{"formula": "ZnAu2Sn", "sg": "Fm-3m", "xc": "PET-OMat-S (machine-learned potential)", "lowest zone-center optical phonon frequency (negative if imaginary) [cm⁻¹]": 53.70}
{"formula": "PtCuGa₄", "sg": "P4/mmm", "xc": "DFT-PBEsol", "intrinsic resistivity at 300 K [uOhm cm]": 10.3}
{"formula": "Mg₂TaN₃", "sg": "C2/m", "xc": "DFT-PBEsol", "electron effective mass m* [m0]": 0.38}
{"formula": "VNb₂", "sg": "I4/mmm", "xc": "DFT (LDA)", "V/N [Å3/atom]": 15.6}
{"formula": "La₂C₂N₄ClF", "sg": "Pm", "xc": "r²SCAN+SOC", "formation energy per atom [eV/atom]": -1.66}
{"formula": "RbKNaTiOF5", "sg": "Imm2", "xc": "DFT-HSE06", "computed band gap E_g [eV]": 6.22}
{"formula": "ordered PtSSe₀.₅Te₀.₅", "sg": "Pm", "case": "shear strain of +0.75% between the [010] and [100] directions", "xc": "LAK", "DOS near E_F (about ±0.2 eV) [states/eV per atom]": 0.128}
{"formula": "HfRhPtIn", "sg": "I-4m2", "xc": "PET-OMat-S (machine-learned potential)", "V/N [Å3/atom]": 17.4}
{"formula": "MgLaPt₂Al₂", "sg": "P3̄m1", "xc": "rev-vdW-DF2", "remark": "doubtful: it includes the strain energy of another functional's geometry", "formation energy per atom [eV/atom]": -0.92}
{"formula": "MnCoAl", "sg": "P4/nmm", "xc": "DFT-r2SCAN", "V/N [Å3/atom]": 11.4}
{"formula": "GaNbO4", "sg": "I-4", "case": "-1% uniaxial strain along [110]", "xc": "DFT (LDA)", "strain-induced change in total energy [meV/atom]": 0.293, "longitudinal stress in uniaxial tension (+) or compression (−) [GPa]": -0.284}
{"formula": "ordered MgSn₀.₅Si₀.₅As₂", "sg": "I4̄", "xc": "DFT (LDA)", "formation energy per atom [eV/atom]": -0.29}
{"formula": "LaPtI", "sg": "P3̄m1", "case": "+2.25% (0001) biaxial strain, out-of-plane dimension fixed", "xc": "HSE06+D3", "remark": "without LO-TO splitting", "highest optical phonon frequency at Γ [cm⁻¹]": 164}
{"formula": "NaMg₂AlS₄", "sg": "I4̄2m", "xc": "r²SCAN+D4", "remark": "without LO-TO splitting", "highest optical phonon frequency at Γ [cm⁻¹]": 446}
{"formula": "HfMoGaC", "sg": "P3̄m1", "xc": "DFT-r2SCAN", "DOS near E_F (about ±0.2 eV) [states/eV per atom]": 0.306}
{"formula": "CsInI₂", "sg": "C2/c", "xc": "DFT (LDA)", "remark": "doubtful: it relaxed to a cell whose proportions differ from the given one's by over 8%", "V/N [Å3/atom]": 43.2}
{"formula": "ordered ZnTe₀.₂₅Se₀.₇₅", "sg": "Cm", "xc": "MACE-MPA-0 (machine-learned potential)", "remark": "doubtful: this method may have relaxed the cell to another structure than the given one", "shear modulus (VRH average) [GPa]": 10.34, "Hill-averaged Young's modulus [GPa]": 25.79, "highest Γ-point phonon frequency of the simulation cell [cm⁻¹]": 230.8, "E_mix (ref. ZnSe and ZnTe, both I4/m) [meV/atom]": 6.148}
{"formula": "KMg₂Cd₂Bi₃", "sg": "R3̄m", "xc": "HISS", "computed band gap E_g [eV]": 0.27}
{"formula": "Sr₂Rh₃Sn", "sg": "R3̄m", "xc": "DFT-PBEsol", "remark": "without LO-TO splitting", "highest optical phonon frequency at Γ [cm⁻¹]": 237}
{"formula": "Hf₂TaC₃", "sg": "P3̄m1", "xc": "MS0", "DOS near E_F (about ±0.2 eV) [states/eV per atom]": 0.216}
{"formula": "ZrAgAl", "sg": "Amm2", "xc": "mBEEF", "DOS near E_F (about ±0.4 eV) [states/eV per atom]": 0.637}
{"formula": "Ta2PtGa3", "sg": "R-3m", "xc": "DFT (LDA)", "DOS near E_F (about ±0.2 eV) [states/eV per atom]": 0.398}
{"formula": "TaAg2Al3", "sg": "P4mm", "xc": "DFT-HSE06", "lowest zone-center optical phonon frequency (negative if imaginary) [cm⁻¹]": 33.01}
{"formula": "calcium indium oxide (CaIn₂O₄)", "sg": "Fd3̄m", "xc": "SevenNet-0 (machine-learned potential)", "shear modulus (VRH average) [GPa]": 37.59, "Hill-averaged Young's modulus [GPa]": 102.1, "elastic constant C11 [GPa]": 148.8, "elastic constant C12 [GPa]": 105.5, "elastic constant C44 [GPa]": 54.36, "Poisson's ratio (Voigt–Reuss–Hill average)": 0.358}